## wurtzite ZnO (space group P63mc), Cu on Zn's site next to In on Zn's site, charge +1, spin 1/2, about C1 symmetry, nucleus: O with 1 Cu at 1.91 Å and 3 Zn at 1.95 to 2.01 Å, 1.91 Å from the atom with the most spin
r2SCAN on HSE06 geometries results
remark: the sign means little, as η is near 1
¹⁷O C<sub>Q</sub>: -1.22 MHz

## TS geometry for migration of atomic fluorine into the CoSi<sub>2</sub>(110) surface terminated by both Co and Si, weakest-bound F_ads of 8 per cell (9.9 atoms nm⁻²), between its minimum-energy sites on the surface and in the first 2.15 Å below, coadsorbates staying on the surface
rev-vdW-DF2 results
remark: the layer reconstructs the surface, and other reconstructions may be lower; the saddle leads to a state with another adatom moved
smaller of the two fluorine normal-mode frequencies transverse to the reaction path with the host immobilized: 240 cm⁻¹
F vib. freq. (fixed host, higher of 2 modes ⊥ to path): 538 cm⁻¹

## clean Ta(110) surface, surface Ta atom (bonded to 10 Ta, and to In of the adsorbate; level with the adsorbate-free surface's top heavy atom; one of 3 alike) beside reacted InMe3 (split into CH3In (on Ta) and 2 × CH3 (on Ta)), adsorption density 0.81 nm⁻²
r2SCAN+rVV10 results
remark: other products may be lower
lower end of the Ta–Ta bond-length range: 2.78 Å
max. Ta-Ta bond distance: 3.41 Å
tantalum–indium bond distance to the adsorbate: 2.94 Å

## W_Ga-H complex near the a-Al<sub>2</sub>O<sub>3</sub>/a-InGaZnO<sub>4</sub> interface, 2.6 Å from interface 2 on the amorphous InGaZnO<sub>4</sub> side
HSE results
remark: one site in one model; includes a wider rearrangement of the stack; an unsure charge correction; its depth differs with its charge; not checked against measurements
binding energy (positive if bound) relative to interstitial H 4.7 Å into the amorphous InGaZnO<sub>4</sub>, Fermi level at the VBM of amorphous InGaZnO<sub>4</sub>: 0.02 eV
H binding energy relative to interstitial H 4.7 Å into a-InGaZnO<sub>4</sub>, positive if bound, E<sub>F</sub> at midgap of a-InGaZnO<sub>4</sub>: 0.02 eV
binding energy (positive if bound) relative to interstitial H 4.7 Å into the amorphous InGaZnO<sub>4</sub>, Fermi level at the CBM of amorphous InGaZnO<sub>4</sub>: 0.02 eV

## substrate-free film of 6 cation layers cut parallel to (0001) from a wurtzite-type GaN crystal (P63mc), (2×2) cell, NH<sub>2</sub>⁻(ads) on the (+) face, H⁺(ads) on the (−) face, 4 of each per 35 Å²
r2SCAN+rVV10 results
remark: not checked against measurements
relative change in interlayer spacing from the bulk value for cation layers 1 and 2 (layer 1 at the positive face of the polarisation): 0.3 %
relative change in interlayer spacing from the bulk value for cation layers 2 and 3 (layer 1 at the positive face of the polarisation): 0.5 %
relative change in interlayer spacing from the bulk value for cation layers 3 and 4 (layer 1 at the positive face of the polarisation): 0.5 %
relative change in interlayer spacing from the bulk value for cation layers 4 and 5 (layer 1 at the positive face of the polarisation): 0.5 %
relative change in interlayer spacing from the bulk value for cation layers 5 and 6 (layer 1 at the positive face of the polarisation): 0.8 %

## F adsorbed on clean Au(111), coverage 27.5 nm⁻², removal of one surface atom as AuF(g), surface unit cell of 0.87 nm²
r2SCAN+rVV10 results
remark: not checked against measurements; a rebuilt layer, which a real surface needn't reach; an upper bound
removal energy at the easiest site found, with any ligands taken from the surface: 3.62 eV

## α-cristobalite SiO<sub>2</sub>(101) with 4.9 Q³ silanols/nm², surface O atom (bonded to H and Si, and to Mg of the adsorbate; 0.5 Å below the adsorbate-free surface's top heavy atom) beside the adsorbed product of the step O-Mg(EtCp)* + O3 → O-Mg(EtCpO3)* (earlier: Mg(EtCp)2 binds at O-H and loses EtCp as EtCpH), adsorption density 0.61 nm⁻²
HSE06 ΔSCF on r2SCAN+rVV10 geometries results
remark: its lab check passed, but had no case like this; the product may have lower forms
binding energy E<sub>b</sub> of the oxygen 1s level with respect to the vacuum level of the surface without adsorbates (calibrated to one measured line): 538.20 eV
O 1s binding energy shift relative to the substrate peak: 0.25 eV

## porous organosilica glass (SiCOH) with Me/Si = 2/3 (simulation cell: Si<sub>27</sub>C<sub>18</sub>O<sub>45</sub>H<sub>54</sub>), reaction Si-CH3 + CH3OH → Si-OCH3 + CH4 of one molecule with one Si-CH3 bond, for one representative 1.84 Å Si–C bond, attacked Si coordinated by 3 O and 1 C, leaving C by 3 H and 1 Si, at 109°, 111° and 112° to the breaking bond
r2SCAN+rVV10 results
remark: barely checked against measurements; the glass is a bond-switching model; probably about 0.2 eV too low, to judge by coupled cluster on molecules
energy of the activated complex relative to the free gas and the bare glass: 1.65 eV
barrier to reaction from the molecule's energetically most favourable state beside the bond: 2.16 eV

## interstitial H near the interface of Al2O3 on In0.5Ga0.5As(110), 0.1 Å into the In0.5Ga0.5As from interface 2, the lower (110) face of In0.5Ga0.5As against Al2O3, bonded to 1 As at charge +1, bonded to 1 Ga at charge -1
r²SCAN results
remark: one site in one model; its depth differs with its charge; the same calculation in HSE06 missed its lab check
effective electron correlation energy, U_eff, of the defect in charge state 0: -1.04 eV

## CHCHCHCHC(a) → CCHCHCHC(a) + H(a) on the Pt(111) facet
RPBE//rev-vdW-DF2 results
remark: not checked against measurements
ΔE<sub>rxn</sub> (species adsorbed separately): -0.37 eV

## α-alumina, vacancy–nitrogen complex (V<sub>O</sub>–N<sub>O</sub>), spin magnetic moments of 1 and 0 μB in charge states +2 and +1, respectively, metastable in charge state +2
HISS results
remark: such values missed their lab check
relaxation energy in charge state +2, from the equilibrium geometry of charge state +1: 1.62 eV
dimensionless Huang–Rhys coupling constant S for the defect relaxing in charge state +2 from its charge +1 geometry: 24
1D effective phonon energy ħΩ, charge +2, +2/+1 CCD: 59 meV
relaxation energy in charge state +1, from the equilibrium geometry of charge state +2: 1.68 eV
dimensionless Huang–Rhys coupling constant S for the defect relaxing in charge state +1 from its charge +2 geometry: 24
1D effective phonon energy ħΩ, charge +1, +2/+1 CCD: 64 meV

## Cu diffusion along the coincidence interface of Ru(0001) with Ta-terminated WC-type TaN(0001), matched at 16:13 surface cells, rotated by 13.9°, TaN strained by 2.2% and 2.2%
r²SCAN results
remark: this method missed its lab check; an idealized interface; metastable, as the host can rebuild around the defect
E<sub>seg</sub> relative to the most stable bulk Ru site (negative = bound): -0.74 eV

## Hf<sub>0.5</sub>Zr<sub>0.5</sub>O<sub>2</sub>/SiO<sub>2</sub>/Si(001), Zr atom (bonded to 6 O at 2.03 to 2.28 Å and 1 H at 2.05 Å; bonded to the added H; 5.0 Å into the amorphous Hf0.5Zr0.5O2 from the SiO2/Hf0.5Zr0.5O2 interface nearest the channel's upper face) at interstitial H (charge -1; 4.7 Å into the amorphous Hf0.5Zr0.5O2 from the SiO2/Hf0.5Zr0.5O2 interface nearest the channel's lower face) in a stack
HSE06 ΔSCF results
remark: atoms' shifts narrowly missed their lab check; one small model of the interface; without the defect, a final state kept from drawing electrons into an empty level; a final state kept from drawing electrons into an empty level
defect-induced shift in the Zr 3d binding energy of the same atom: -0.43 eV

## aqueous cleavage of the Si-As bond of SiH2(OH)-AsH2 (a cluster model of arsenic-doped silicon) by water (helped by NH3), with 3 extra explicit water molecules and 1 M etchant, via an associative route
PBE0-D3(BJ)/SMD//B3LYP-D4 results
remark: this method missed its lab check
Gibbs free energy of the product complex relative to the separated reactants at 25 °C: -39.4 kJ mol⁻¹

## amorphous GaZnO_x (Ga/Zn = 1/5), O atom (neighbours Ga at 1.81 Å (which has 4 O), Zn at 1.99 Å (4 O), Zn at 2.00 Å (4 O), Zn at 2.20 Å (5 O)), quenched structure 1, no defects, broadening of 1 eV, energy axis shifted so the ZnO peak matches experiment
r2SCAN with half a core hole results
remark: not checked against measurements; a learned potential made the glass
peak absorption cross section at the oxygen K edge (1st peak out of 2): 1.22 Mb
O K-edge XAS intensity at the top of peak 2 of 2 (as a cross section): 0.43 Mb

## BeSe (space group F-43m), in tension along [110], other stresses relaxed
GGA-PBEsol results
σ<sub>true</sub> at 30% tensile strain: 15.7 GPa
σ<sub>true</sub> at 32.5% tensile strain: 15.5 GPa

## ZnO, layered hexagonal, buckling suppressed by constraint, Cd dopant on 8.33% of cation sites, 0% biaxial strain relative to the wurtzite phase's (0001) plane, one Zn<sub>44</sub>Cd<sub>4</sub>O<sub>48</sub> SQS cell
r2SCAN+rVV10 results
ECN(Zn): 3.2
mean bond length around Zn: 1.893 Å
ECN(Cd): 4.0
mean bond length around Cd: 2.136 Å
ECN(O): 3.2
mean bond length around O: 1.903 Å

## clean Cu(111) surface, Cl atom (bonded to C; one of 2 alike) of intact adsorbed CCl4, adsorption density 1.14 nm⁻²
RPBE ΔSCF on r2SCAN+rVV10 geometries results
remark: its lab check passed, but had no case like this; at best metastable, as a reacted form is lower; a charge-transfer final state, so the main line may lie higher
binding energy of the Cl 2p3/2 photoemission line (zero at the Fermi level, calibrated using one measured line): 200.00 eV

## iridium (Ir) (space group Fm-3m), cleavage fracture along a (111) sheet of B_i defects, boron sheet concentration 3.91/nm², equivalent to 1 in every 4 primitive planar cells, neutral supercell, split at an interlayer distance of 2.22 Å
r2SCAN+rVV10 on r2SCAN geometries results
remark: not checked against measurements
relaxed ΔW<sub>sep</sub> per B atom (bulk-to-surface E<sub>seg</sub>, negative if embrittling): -1.36 eV
relative change in relaxed W<sub>sep</sub> vs. the pure crystal: -14.5 %
ideal work of separation to form two relaxed surfaces: 5.05 J/m²

## clean W(110), reaction TiCl3* → TiCl2* + Cl* (further dissociation; following TiCl4 → TiCl3* + Cl*; the grafted Ti is bonded to four W of the surface), surface cell area 1.13 nm²
rev-vdW-DF2//r2SCAN+rVV10 results
remark: not checked against measurements; no saddle was found; the starting surface has a lower form
effective energy barrier (largest climb from any state to any later state on the path): 0.08 eV

## gaseous Pt(MeCp)Me2(NH2)⁺, cation of: amidodimethyl(methylcyclopentadienyl)platinum
ωB97M-V//ωB97X-D3(BJ) results
multiplicity of the electronic ground state: 2

## RuAl (space group Pm-3m), Cr on Ru's site
r²SCAN results
remark: not checked against measurements
heat of solution of chromium (references: bulk Cr and bulk Ru): 0.64 eV

## In-Ga-Zn oxide (amorphous, 1:1:2 metal atomic ratio), O atom (bonded to 2 Ga and 1 Zn; 2.63 Å from the defect) (the lower in shift of 2 such) at an O vacancy with one H 3.7 Å away (charge -1; as H on metal; the missing O was bonded to 2 Ga and 1 Zn; the metals nearest to the vacant site are Zn at 1.4 Å, In at 1.9 Å, Zn at 2.3 Å, Ga at 3.0 Å and Zn at 3.3 Å)
r²SCAN results
remark: not checked against measurements; a learned potential made the glass; metals trap two of the electrons, and in HSE06 such forms are almost never as stable as charge +1; without the cell's charged background, about 0.2 eV higher per unit of positive charge; with the core hole its sign may differ
initial-state O 1s core-level binding energy shift relative to the O average in the defect-free film: 0.17 eV
O 1s binding energy shift in the initial-state approximation, relative to the same atom without the defect: -0.24 eV

## divanadium nitride (V<sub>2</sub>N) (space group P-31m), interstitial gold
r²SCAN results
Bader charge on Au: -1.51 e
Au magnetic moment: 0 μB
relaxation volume: 22.4 Å3
shortest Au-V interatomic distance: 2.32 Å

## a-InGaZnO<sub>4</sub> (cooled at 270 K/ps) with interstitial H, model 6 (168 atoms/cell)
HISS + transition-state theory with r2SCAN prefactors results
remark: a learned potential made the glass; the activation energy is too high, to judge by measurements
common logarithm of the defect's effective diffusion coefficient in cm² s⁻¹, 100 °C, E<sub>F</sub> = E<sub>C</sub>, trapping at charge -1 included: -21.3

## hydroxylated (-111) face of monoclinic-phase HfO<sub>2</sub> bearing 2.3 terminal and 2.3 bridging OH groups per square nanometer, C atom (bonded to N and 3 C; one of 2 alike) of intact adsorbed Mo(NtBu)2(NMe2)2, adsorption density 0.57 nm⁻²
r2SCAN on r2SCAN+rVV10 geometries results
Bader charge on C in the ground state: 0.45 e
Bader charge on C in the core-hole state, including the charge of the hole: -0.67 e
change in adsorbate Bader electron population from the ground state to the core-hole state (overestimates electron transfer): 0.13
range of initial-state C 1s core-level shifts among like atoms (max − min): 0.15 eV

## reaction Ni(tmeda)(C2H5)Cl* → Ni(tmeda)(C2H4)Cl* + H* on Al-terminated Ni2Al3(10-11), tmeda: tetramethylethylenediamine
harmonic transition-state theory on optB88-vdW//rev-vdW-DF2 results
remark: the same calculation in rev-vdW-DF2 missed its lab check on barriers; a bond is so stretched that an adsorbate may be little more than its pieces; a pose with a barely broken bond is lower; further bonds break past the saddle
log10 of the forward rate constant in s⁻¹ at 200 °C: -2.1
log10 of the forward rate constant in s⁻¹ at 300 °C: 0.5
log10 of the forward rate constant in s⁻¹ at 400 °C: 2.3

## titanium aluminum carbide Ti<sub>2</sub>AlC (space group P6<sub>3</sub>/mmc), iron-for-aluminum substitution
optB86b-vdW on r2SCAN geometries results
remark: not checked against measurements
heat of solution of iron (references: bulk Fe and bulk Al): 2.08 eV

## bare Rh(111), surface Rh atom (bonded to H and 9 Rh; level with the adsorbate-free surface's top heavy atom; one of 2 alike) beside reacted MeSH (split into CH3S (on Rh) and H (on Rh)), coverage 1.01 per nm²
r2SCAN+rVV10 results
remark: other products may be lower
d(Rh–H): 1.85 Å
lower end of the Rh–Rh bond-length range: 2.64 Å
max. Rh-Rh bond distance: 2.74 Å

## hydroxylated monoclinic ZrO<sub>2</sub> (-111) facet with 4.5 μ-OH groups per nm², Cl atom (bonded to Al) of intact adsorbed AlCl3, adsorption density 0.75 nm⁻²
HSE06 ΔSCF on r2SCAN+rVV10 geometries results
remark: not checked against measurements; a bond of the surface opens
ΔBE(Cl 2p3/2) vs. Cl bonded to Al in AlCl<sub>3</sub>(g): -3.77 eV

## ferroelectric Pca2_1 Hf<sub>0.5</sub>Zr<sub>0.5</sub>O<sub>2</sub>(001) film sandwiched between N-terminated TiN(111) electrodes under short-circuit conditions, 8 cation layers thick, ordered alloy, rock-salt TiN strained to match the film, abrupt interfaces, single domain, polarization referenced to cubic fluorite, 1/2 extra H per outermost cation at the top interface, polarization pointing away from that interface
r2SCAN+rVV10 results
remark: not checked against measurements; an electrode reconstructed
zero-field P<sub>z</sub> of the mid-film structure (cubic fluorite reference): 76.4 μC cm⁻²
electric flux density at the center of the film: 82.5 μC cm⁻²
ε<sub>zz</sub> at the film center (relative to bulk at the same in-plane lattice): -1.0 %

## In-Ga-Zn oxide (amorphous, 1:4:1 metal atomic ratio), Ga atom (bonded to 4 O at 1.82 to 1.87 Å), defect-free, melt-quenched sample 3
r2SCAN with semicore states results
remark: such values missed their lab check; a learned potential made the glass
⁷¹Ga quadrupolar coupling constant C_Q: 17.5 MHz